Simulation summary

| Crystal | Symmetry | Method | Density of states within about 0.2 eV of the Fermi energy [states/eV per atom] | c$_{11}$ [GPa] | c$_{12}$ [GPa] | c$_{13}$ [GPa] | c$_{33}$ [GPa] | c$_{44}$ [GPa] |
|---|---|---|---|---|---|---|---|---|
| Li$_{8}$Pb | I4/mmm | DFT (r2SCAN) | 0.355 | 38.53 | 1.47 | 8.57 | 44.24 | 11.36 |